When CN3Zr4 (#166) is calculated with AM05, the electronic DOS in a window of about ±0.2 eV centered on the Fermi energy is 0.307 states/eV per atom.
When NbMoCo6 (P4/mmm) is calculated with PBEsol+DMFT, the computed band gap is 0.0 eV.
When D019 Ir3Mo is calculated with PBEsol (remark: doubtful), the electronic DOS in a window of about ±0.2 eV centered on the Fermi energy is 0.650 states/eV per atom.
When Cr3Co6In2Ga (Immm) is calculated with SevenNet-0 (machine-learned potential), the highest phonon frequency at q = 0 for the cell used in the calculation is 207.5 1/cm and the CrCo2In–CrCo2Ga mixing energy (Fm-3m endmembers as reference) is -10.02 meV per atom.
When Al2BP3 (#119) is calculated with WC, the computed E_g^dir is 0.994 eV.
When CaSe2SnSr2Te2 (#10) is calculated with r2SCAN, the volume is 32 A^3/atom.
We ran MACE-MPA-0 (machine-learned potential) on the Ta-Pd-In compound TaPd2In (#123) (remark: without LO-TO splitting) and found that its top zone-centre optical mode is 158 1/cm.
We ran r2SCAN on Sr2Ni3P4 (strontium nickel phosphide) (#115) and found that its basal-plane ρ_e-ph at 300 K is 31.69 μΩ·cm, its phonon resistivity ρ_ph parallel to c at T = 300 K is 32.01 μΩ·cm, its λ_ep is 0.431 and its electron mean free path at 300 K is 4.929 nm.
When GeNNaO (#59) is calculated with HSE06, the K_0 is 131 GPa.
We ran PET-OMAD-S (machine-learned potential) on Sc2InN3 (Immm) (remark: without LO-TO splitting) and found that its top zone-centre optical mode is 543 1/cm.
We ran r2SCAN+rVV10+SOC on Mo5GeSi4 (P4/mmm) (remark: doubtful: it includes the strain energy of another functional's geometry) and found that its ΔE_f is 0.0 eV per atom.
When Ba2AlNbO6 (barium aluminum niobium oxide) (#225) (+1.2% [111] uniaxial strain) is calculated with PBEsol, the volume is 13 A^3/atom.
We ran r2SCAN on CdCaTe2 (cadmium calcium telluride) (#123) and found that its theoretical density is 5.546 g/cm^3, its mean distance to the closest neighbouring atom is 3.119 angstrom, its a is 4.411 angstrom, its lattice parameter c is 6.274 angstrom and its avg. NN distance at the Cd site (6 neighbors) is 3.125 angstrom.
When ordered In0.2Ga0.8P (#160) is calculated with HSE06, the minimum optical phonon frequency ω_min at the Γ point (imaginary modes negative) is 51.03 1/cm.
We ran r2SCAN on ordered ZnSn0.75Ge0.25N2 (#1) (external pressure of 5 GPa) and found that its volume is 13 A^3/atom.
When Ba2CCl2N2 (#12) is calculated with r2SCAN, the CBM effective mass is 0.49 mₑ.